Simulation summary

According to hybrid DFT (HSE06), the Σ7 (111) twist grain boundary in diamond-cubic Ge (remark: from thin grains and few k-points, so it can be tenths of an eV off; may depend on the cell's size) has a calculated band gap of 0.66 eV, a highest occupied level relative to the bulk valence band maximum of -0.03 eV and an energy of the lowest empty state relative to the bulk conduction-band edge of -0.09 eV.
According to DFT (r2SCAN), magnesium monoxide in Fm-3m (under uniaxial tension along [110], all other stress components relaxed) (remark: on a k-mesh that may miss the band edges) has a calculated Eg at 12.5% strain in tension of 4.29 eV and a calculated Eg at 15% strain in tension of 4.02 eV.
According to dielectric-dependent range-separated hybrid r2SCAN, free-standing monolayer 1T-HfSe2 has a calculated band gap of 2.06 eV.
At the HSE06 on r2SCAN geometries level, lithium metatantalate in R3c (LiNbO3-type phase, biaxial tension in (10-10), εxx = εyy, σzz = 0, z normal to the plane) (remark: past the first instability in r2SCAN; on a coarse k-mesh that may miss the band edges) shows an energy gap Eg at the strain of maximum r2SCAN stress of 5.16 eV.
At the DFT (r2SCAN) level, gallium mononitride in P63mc (wurtzite-type, stretched along [10-10] with transverse and shear stresses relaxed to zero) (remark: on a k-mesh that may miss the band edges) shows a calculated Eg at 0% strain in tension of 2.31 eV, a calculated Eg at 1% strain in tension of 2.25 eV, a calculated Eg at 2.5% strain in tension of 2.15 eV, a calculated Eg at 5% strain in tension of 1.97 eV, a calculated Eg at 7.5% strain in tension of 1.76 eV and a calculated Eg at 10% strain in tension of 1.53 eV.
According to DFT (r2SCAN), cleavage through a sheet of interstitial H in the (10-10) plane of aluminium nitride in P63mc (hexagonal wurtzite, hydrogen sheet concentration 12.95 atoms per nm² or 2 for every primitive 2D cell, uncharged cell, split between atomic planes spaced 1.79 Å, each surface exposing both Al and N) (remark: the guests' form in the crystal is probably only metastable; on a k-mesh that may miss the band edges) has a calculated energy gap Eg after rigid separation to a large distance of 1.81 eV.
At the HSE06 on r2SCAN geometries level, GaAs in F-43m (in compression along [100], other stresses relaxed) (remark: on a coarse k-mesh that may miss the band edges) shows an energy gap Eg at the strain of maximum r2SCAN stress of 0.00 eV.
At the HSE06 on r2SCAN geometries level, elemental silicon in Fd-3m (sheared along [-1-12] on (111), cell otherwise free to relax) (remark: past the first instability in r2SCAN; on a coarse k-mesh that may miss the band edges) shows an energy gap Eg at the strain of maximum r2SCAN stress of 0.00 eV.